Computed values

According to r2SCAN+rVV10, Y₂BiSbTe₂ in P4/nmm has a formation energy from the elements of -1.25 eV/atom. According to DFT-r2SCAN, Nd₂Cd₃Zn₃Ge₃ in P-62m (remark: 4f levels left out) has a calculated band gap of 0.00 eV. At the DFT-r2SCAN level, the (116) face of Be₂NiO₃ in P4₂/mmc (nonmagnetic calculation) shows an IP of 4.66 eV. According to DFT-r2SCAN, Al7O3(PO4)5 in C2 has a formation energy from the elements of -2.89 eV/atom. At the DFT-r2SCAN level, V₂Mn₃Ge₃ in P6₃/mcm shows a volumetric mass density of 6.91 g/cm^3, an energy above the convex hull of competing phases of -15 meV per atom, a crystal binding energy relative to isolated atoms of 4.13 eV/atom and a density of states at the Fermi level of 0.53 per eV per atom. According to r2SCAN+U, the (10-13) face of CrZrSbO₆ in P-31c has a surface energy of 1.51 J m⁻². According to DFT-r2SCAN, Rh3Sn2Ge in P-6 has a formation energy from the elements of -0.46 eV/atom. At the DFT-r2SCAN level, rhombohedral samarium oxyfluoride shows a fraction of the positive contribution to thermal expansion canceled by modes with negative Grüneisen parameters at 300 K (r2SCAN) of 0.00 %, a direction-averaged CLTE at 300 K (full QHA with r2SCAN) of 11.9 ppm/K, a maximum coefficient of linear thermal expansion in any direction at 300 K (r2SCAN) of 14.1 ppm/K, a r²SCAN coefficient of thermal expansion along the direction of lowest expansion at 300 K of 9.7 ppm/K and a r2SCAN thermal expansion anisotropy α_max − α_min over the three axes at 300 K of 4.4 ppm/K. According to strained cells' levels (r2SCAN, without spin-orbit coupling), MgAs₂Te₂Se₂ in R-3m (temperature: 300, bands: hse06, carriers: electrons, doping: 19) has an electron deformation potential of 2.2 eV. According to DFT-r2SCAN, Cs₂PbSnBi₂ in Pnma (remark: with spin-orbit coupling) has an energy above the convex hull of competing phases of 43 meV per atom. According to r2SCAN+U, manganese metasilicate clinopyroxene has a formation energy from the elements of -2.71 eV/atom. Measurements on MnSiO3 (triclinic, P-1) find a formation enthalpy of -2.736 eV/atom (298 K). According to r2SCAN+U, Sr₄Mn₃O₁₀ in Cmce (temperature: 300) has a relative weight of four-phonon processes in the scattering of heat-conducting phonons at 300 K (r2SCAN+U Boltzmann transport) of 15.6 % and a mean free path at which the normalized cumulative κph reaches 0.5 at 300 K in r²SCAN+U BTE calculations of 5.1 nm.